NaLiZnTe2 (space group P3m1), (11-20) surface, 13.3 Å film; MS-B86bl; ionization energy: 4.85 eV